First-principles data

Task: estimate the r²SCAN ΔSCF on r²SCAN+rVV10 geometries result for an N atom (bonded to 2 C and Si, and to Ta of the surface; one of 2 alike) of intact adsorbed SiH(NMe2)3 on structurally distorted (100)-oriented cubic TaN with a bare surface (at a coverage of 0.65/nm²) (remark: its lab check passed, but had no case like this; the thin slab distorts; the surface is metastable, as it has a lower form; the slab is probably too thin, so it may be 0.4 eV off; the hole is probably overscreened in this small cell).
Answer: binding energy of the N 1s photoemission line (zero at the Fermi level, calibrated using one measured line) 399.54 eV, N 1s BE shift from the substrate signal 1.11 eV and final-state contribution to the N 1s core-level shift relative to the substrate peak 1.32 eV

Task: estimate the r²SCAN+rVV10//rev-vdW-DF2 result for cyclo[C(CH2)CHCHCHCH]/Ir(211) with 3.7 O/nm² preadsorbed (simulation cell of 1.09 nm² in the surface plane) (remark: the same calculation in rev-vdW-DF2 missed its lab check on clean surfaces).
Answer: ΔE_ads (negative for stable adsorption) -3.76 eV and adsorption energy difference from the bare surface (positive if weaker) 0.83 eV

Q: What does transition-state theory on RPBE with PBEsol's prefactor give for a single Bi adatom on Hf(0001) (remark: the same calculation in r2SCAN+rVV10 missed its lab check on barriers; the slab's magnetism may be an artefact)?
A: The surface-diffusion hop rate per path, lowest-barrier direction, 25 °C is 6.4e+09 s⁻¹ and the surface-diffusion hop rate per path, lowest-barrier direction, 100 °C is 1.8e+10 s⁻¹.

Task: estimate the LAK on r²SCAN geometries result for an O atom (bonded to 2 In and 1 Ga; 2.75 Å from the defect) at an O vacancy holding one H (charge +1; as H on metal; the missing O was bonded to 2 In and 1 Ga; nearest metals In at 1.9 Å, Ga at 2.0 Å, In at 2.5 Å, In at 3.4 Å and In at 3.4 Å) in amorphous indium gallium oxide with an atomic In:Ga ratio of 2:1 (remark: such values missed their lab check; a learned potential made the glass).
Answer: C_Q(¹⁷O) 3.92 MHz

Task: estimate the PBEsol on HSE06 geometries result for Tc replacing Mg in MgO (magnesium oxide) (charge +1, spin 1, about D4h symmetry, nucleus: O with 6 Mg at 2.07 to 2.12 Å, 4.69 Å from the atom with the most spin, mean of 16 alike).
Answer: isotropic ¹⁷O hyperfine constant A_iso -0.29 MHz, uniaxial hyperfine constant b of the oxygen-17 nucleus (A∥ = a + 2b) -0.18 MHz, eQV_zz/h at the ¹⁷O nucleus -0.11 MHz and N↑ − N↓ in the atom's Voronoi cell 0.001 electrons

Q: What does optB88-vdW//rev-vdW-DF2 give for the reaction CH3* → CH2* + H* on Ni-terminated δ-Ni2Si(100) (axes b < a < c) precovered with 7.6 CH3 per nm² (simulation cell of 1.05 nm² in the surface plane) (remark: the same calculation in rev-vdW-DF2 missed its lab check on clean surfaces' barriers; the layer rearranges into a higher form than its reference, and a lower one may exist; the search may have missed a lower arrangement of the layer)?
A: The forward activation barrier from the adsorbed reactant is 0.66 eV, the reverse barrier height, E_b,rev, from products at infinite separation on the surface is 0.27 eV and the ΔE_TS relative to the clean surface (gas-phase reference for both) is 1.11 eV.

Task: estimate the finite-field PBEsol result for those unreacted O-H bonds that were held in place (3 per cell) around the step O-H* + O-Hf(OH)3* → (O)2Hf(OH)2* + H2O (earlier: HfCl4 binds at O-H and loses Cl as HCl, then H2O replaces the grafted group's Cl with OH, releasing HCl (three times)) on hydroxylated (-111) surface of monoclinic HfO2 with 2.3 terminal OH/nm² and 2.3 bridging OH/nm² (lateral cell size 1.3 nm²) (remark: not checked against measurements; the product may have lower forms; each bond is taken as a local mode).
Answer: total infrared stretching intensity after the reaction step, polarised perpendicular to the surface 47 km/mol

Q: What does rev-vdW-DF2 give for the band of the C-H stretch of CH3 bonded to N (one mode per cell) at the reacting site after the step Hf-O-H* + Hf(NMe2)4 → Hf-O-Hf(NMe2)3* + HNMe2 (earlier: HfCl4 binds at O-H and loses Cl as HCl, then H2O replaces the grafted group's Cl with OH, releasing HCl (three times)) on (101) surface of α-cristobalite SiO2 with 4.9 Q³ silanols/nm² (lateral cell size 1.6 nm²) (remark: the product may have lower forms)?
A: The avg. bond length (stretching bonds) is 1.106 Å.

Q: What does LAK on r²SCAN geometries give for an O atom (bonded to 1 In and 2 Ga; 3.04 Å from the defect) at interstitial H (charge -1; as a hydroxyl; nearest metals Zn at 2.3 Å, In at 2.5 Å, Zn at 2.6 Å, In at 2.8 Å and In at 2.8 Å) in amorphous In-Ga-Zn oxide (In:Ga:Zn = 2:1:3) (remark: such values missed their lab check; a learned potential made the glass; it may ionize in a larger cell; metals trap two of the electrons, and in HSE06 such forms are almost never as stable as charge +1)?
A: The C_Q(¹⁷O) is 4.53 MHz.

Q: What does ωB97M-V/SMD//B3LYP-D4 give for the intermediate in the aqueous cleavage of the Si-C bond of Si(OSiH3)2(OH)-CH3 (a cluster model of a low-k organosilicate) by water (helped by ethylenediamine) (3 further explicit waters, etchant at 1 mol/L, associative path; at this point: adduct)?
A: The Wiberg bond order between the central Si and the leaving C is 0.76, the IAO partial charge of the central Si is 1.75 e and the IAO atomic charge on the departing C atom is -0.92 e.

Q: What does DFT-r2SCAN give for a knocked-on tellurium atom in Sb2Te3 (quintuple-layer tetradymite, 3 bonded Sb, 140 atoms at 0 K with the r2SCAN+rVV10 lattice, PKA direction roughly 3° from [10-10], 64° from pointing at a bonded neighbour, its line passing 1.8 Å from the Sb atom 4.9 Å ahead, a single 8.29 eV recoil event) (remark: not checked against measurements)?
A: The stored energy of the relaxed damage is 3.40 eV.

Task: estimate the r²SCAN+rVV10 result for the reaction Si-O + H2 → Si-H + H-O of one molecule with one Si-O bond in glassy Si4O5N2 (site selected as typical, Si–O distance 1.63 Å, first shell of 2 O and 2 N for the attacked Si and 2 Si for the leaving O, Si–O–Si = 152°) (remark: a learned potential made the glass).
Answer: calculated band gap E_g at Γ of the pristine host (no molecule present) 3.99 eV, calculated supercell band gap at Γ with the unreacted molecule nearby 4.03 eV and calculated product-state energy gap of the cell at the Gamma point 3.93 eV

Q: What does DFT-r2SCAN give for an O atom (bonded to 3 Ga; 1.98 Å from the defect) at an O vacancy with two H 4.2 and 7.2 Å away (charge +2; as one H on metal and a hydroxyl; the missing O was bonded to 3 Ga; the metals nearest to the vacant site are Ga at 1.9 Å, Ga at 2.2 Å, Ga at 2.3 Å, Ga at 3.0 Å and Ga at 3.0 Å) in amorphous In-Ga oxide (In:Ga = 1:5) (remark: not checked against measurements; a learned potential made the glass; without the cell's charged background, about 0.2 eV higher per unit of positive charge; with the core hole its sign may differ)?
A: The initial-state chemical shift of the O 1s binding energy from its mean in the defect-free film is 0.78 eV and the initial-state oxygen 1s core-electron binding energy minus that of the same atom without the defect is 0.46 eV.

Q: What does DFT-r2SCAN give for an O atom (bonded to 4 Hf at 2.10 to 2.33 Å; 2.4 Å from the defect's centre; 4.1 Å into the monoclinic HfO2(010) from the electrode's outer plane) at H on O's site (1.8 Å into the monoclinic HfO2(010) from the electrode's outer plane) in a stack of monoclinic HfO2(010) between Mo(110) electrodes (remark: one small model of the interface; atoms move off their sites)?
A: The net atomic charge of O from Bader analysis of the ground state is -1.37 e and the electron gain on the core-hole atom in bands within about 1 eV of the Fermi level is 0.00.

Task: estimate the ωB97M-V/SMD//B3LYP-D4 with no outer waters result for aqueous [Mn(C6H4O2)2(H2O)]²⁻ (distorted trigonal bipyramidal, sextet, ligand bound by 4 phenolic O; ligand, in any protonation state: catecholate).
Answer: lowest Wiberg bond order from Mn to the ligand's phenolic O 0.19, highest Wiberg bond order from Mn to the ligand's phenolic O 0.25 and WBI(Mn–OH₂) 0.09

Q: What does DFT-PBEsol give for the band of the bend of OH bonded to Ga (mixed with the bend of OH bonded to two Zn; one mode per cell) at the reacting site before the step O-SiH3* + H2O → O-SiH2(OH)* + H2 (earlier: SiH3(NiPr2) binds at O-H and loses NiPr2 as HNiPr2) on amorphous InGaZnO4 with 6.9 OH per nm² (1.2 nm² cell) (remark: not checked against measurements; one small patch, and a learned potential made the glass; rough, from few k-points)?
A: The in-plane IR intensity per cell (x + y) is 110 km/mol.

Task: estimate the r²SCAN+rVV10 result for a C atom (bonded to 3 H and C; one of 3 alike) of intact adsorbed AlEt3 on TiN(111) slab capped by a complete layer of NH in place of the next N plane (at a coverage of 1.08/nm²) (remark: an idealized termination).
Answer: smallest bonded C–H distance 1.09 Å, longest C-H bond distance 1.10 Å, C–C bond length 1.54 Å and vertical position with respect to the top non-H surface atom prior to adsorption 3.2 Å

Q: What does DFT-r2SCAN give for boron trapped by the cobalt vacancy in CoSi (cobalt silicide) [P213] (B coordination: 3 Co + 4 Si) (remark: rough, from a coarse k-mesh)?
A: The defect relaxation volume is 2.2 Å^3.

Q: What does PW6B95-D3(BJ)//ωB97X-D3(BJ) give for the gas-phase protolysis Mo((CH3)3CN)2(N(CH3)2)2 + CH3OH → Mo((CH3)3CN)2(N(CH3)2)(CH3O) + HN(CH3)2 (remark: the same calculation in ωB97M-V missed its lab check on activation energies)?
A: The 298 K activation enthalpy for the singlet channel measured from the separated-reactant asymptote is 5.8 kJ mol⁻¹.

Task: estimate the HSE06 on r²SCAN geometries result for S_Zn at the Zn core of the 30° Shockley partial dislocation in ZnS (zinc sulfide) [F-43m] (Burgers vector 1/6⟨112⟩, line along ⟨110⟩, glide plane (111), core structure: glide set, unreconstructed, one defect per 15.2 Å of line) (remark: not checked against measurements; includes the potential of a charged line, which depends on the cell).
Answer: 0/-1 charge-state transition energy at the dislocation core, referenced to the bulk valence band edge 1.20 eV and -1/-2 charge-state transition energy at the dislocation core, referenced to the bulk valence band edge 1.27 eV

Q: What does TASK give for an O vacancy with added H near the interface of amorphous ZrO2 on amorphous Al2O3 (0.1 Å into the amorphous Al2O3 from interface 1) (remark: one site in one model; the passivant doesn't stay bonded at the defect; includes a wider rearrangement of the stack; its depth differs with its charge; the same calculation in HSE06 missed its lab check)?
A: The defect level (+3/+1) above E_V of a-ZrO2 is 2.69 eV.

Task: estimate the DFT-r2SCAN result for an O atom (bonded to 4 Zn; 3.07 Å from the defect) at an O vacancy holding one H (charge -1; as H on metal; the missing O was bonded to 1 Ga and 2 Zn; nearest metals Zn at 1.4 Å, Ga at 1.8 Å, Zn at 2.0 Å, Zn at 3.4 Å and In at 3.6 Å) in amorphous In-Ga-Zn oxide (In:Ga:Zn = 1:1:4) (remark: not checked against measurements; a learned potential made the glass; it may ionize in a larger cell; metals trap two of the electrons, and in HSE06 such forms are almost never as stable as charge +1; without the cell's charged background, about 0.2 eV higher per unit of positive charge; with the core hole its sign may differ).
Answer: initial-state chemical shift of the O 1s binding energy from its mean in the defect-free film -0.72 eV and initial-state oxygen 1s core-electron binding energy minus that of the same atom without the defect -0.13 eV

Task: estimate the ωB97M-V//ωB97X-D3(BJ) result for the gas-phase abstraction pathway from ScBr3 + GeH3 to ScBr2 + GeH3Br.
Answer: quantum tunnelling correction factor at 100 °C from the Eckart model for the highest transition state 1, quantum tunnelling correction factor at 200 °C from the Eckart model for the highest transition state 1, quantum tunnelling correction factor at 300 °C from the Eckart model for the highest transition state 1 and quantum tunnelling correction factor at 400 °C from the Eckart model for the highest transition state 1

Q: What does r²SCAN on r²SCAN+rVV10 geometries give for a C atom (bonded to 2 H and C, and to Si of the surface) of intact adsorbed GaEt3 on pristine (0001) facet of β-phase Si3N4 (at a coverage of 0.67/nm²) (remark: the surface is metastable, as it has a lower form; partly dissociated, with a bond stretched by over 18%; at best metastable, as a reacted form is lower)?
A: The Bader atomic charge q(C) in the electronic ground state is -0.71 e, the Bader charge of C with the core hole (hole charge included) is -1.42 e and the gain in QTAIM electron population of the adsorbate due to the core hole (exaggerates the charge transfer) is 0.25.